Simulation summary

| Crystal | Symmetry | Method | K0 [GPa] | observed |
|---|---|---|---|---|
| Nb₂Au | Fmmm, No. 69 | r²SCAN | 182 | - |
| La₃YZn₃Ga | R3m, No. 160 | r²SCAN | 52 | - |
| cubic TiS₂ | - | GGA-PBEsol | 54 | TiS2 (P-3m1): bulk modulus = 45.9 GPa |
| CoCrAs₂ | Pmn2₁, No. 31 | MACE-MPA-0 (machine-learned potential) | 113 | - |
| BaPdGe₂ | R-3m, No. 166 | GGA-PBEsol | 69 | - |
| Ca₄Sn₂S₃O₅ | Pm, No. 6 | MACE-MPA-0 (machine-learned potential) | 75 | - |
| LaRhGa4Ge2 | P4/mmm | GGA-PBEsol | 94 | - |
| WSeS | Cm, No. 8 | r²SCAN+D3(BJ) | 56 | - |
| CoNi₄Al₅ | C2/m, No. 12 | PET-OMat-S (machine-learned potential) | 159 | - |
| MgY4Zn2Al | R-3m | GGA-PBEsol | 59 | - |
| CsRbTlSb | Imm2, No. 44 | GGA-PBEsol | 13 | - |
| ZrCr₆Ge₆ | P6/mmm, No. 191 | PET-OMat-S (machine-learned potential) | 160 | - |
| BaCuBi | P-6m2, No. 187 | PET-MAD-S 1.6 (machine-learned potential) | 46 | - |
| BaSrCu₂Ge₆ | Amm2, No. 38 | r²SCAN | 69 | - |
| MgHf₅Ir₆ | Immm, No. 71 | GGA-PBEsol | 200 | - |
| HfPt₂Au | P4/mmm, No. 123 | GGA-PBEsol | 216 | - |
| Sc₅AlN₆ | Cmmm, No. 65 | PET-OMAD-S (machine-learned potential) | 205 | - |
| MoCoNi₂Si₅ | Imm2, No. 44 | SevenNet-0 (machine-learned potential) | 170 | - |
| Sc₂VAsO₈ | I-4m2, No. 119 | PET-MAD-S 1.6 (machine-learned potential) | 155 | - |
| Au₅Cu₃ | P4/mmm, No. 123 | GGA-PBEsol | 171 | - |
| Ti₃Fe₅RuSi₂Ge | Cm, No. 8 | r²SCAN | 245 | - |
| chalcopyrite CuAlTe₂ | - | PET-OMat-S (machine-learned potential) | 50 | - |
| Y₆NiPt₃Ag₆ | P-6, No. 174 | SevenNet-0 (machine-learned potential) | 81 | - |
| Cd₂ZnO₃ | Imm2, No. 44 | MACE-MPA-0 (machine-learned potential) | 103 | - |
| GaAl₂N₂P | P3m1, No. 156 | HSE | 145 | - |
| CuAgAl2S2Te2 | P1 | PET-OMat-S (machine-learned potential) | 56 | - |
| InAl₄P₅ | I-4, No. 82 | GGA-PBEsol | 83 | - |
| Sr₃InAlSi₂ | Imm2, No. 44 | GGA-PBEsol | 44 | - |
| HfMoAs | P-62m, No. 189 | PET-OMat-S (machine-learned potential) | 181 | - |
| chalcopyrite BeSiAs₂ | - | GGA-PBEsol | 82 | - |
| Hf₃Ir₂CuAl₃ | P-62m, No. 189 | PET-OMat-S (machine-learned potential) | 150 | - |
| Ni₂AuCu | P4mm, No. 99 | EAM (force field) | 120 | - |